According to r2SCAN, BeInGaSe$_4$ in I$\bar{4}$ has an optical dielectric constant calculated with r2SCAN of 6.68. At the r2SCAN level, CuInGeSe$_4$ in I$\bar{4}$ shows an optical dielectric constant calculated with r2SCAN of 8.36. At the r2SCAN level, MgZrO3 in R3c shows an optical dielectric constant calculated with r2SCAN of 4.02. At the r2SCAN level, Ra3WO6 in Fm-3m shows an optical dielectric constant calculated with r2SCAN of 4.21. According to r2SCAN, α-trilithium borate has an optical dielectric constant calculated with r2SCAN of 2.54. At the r2SCAN level, Si$_2$Se in Cmcm shows an optical dielectric constant calculated with r2SCAN of 7.88. According to r2SCAN, corundum-type diindium trisulfide has an optical dielectric constant calculated with r2SCAN of 7.81. In the lab, In2S3 (β, I41/amd) shows an electronic permittivity of 6.5 (300 K, n-type). At the r2SCAN level, Ca4Te3S in P4/mmm shows an optical dielectric constant calculated with r2SCAN of 5.64.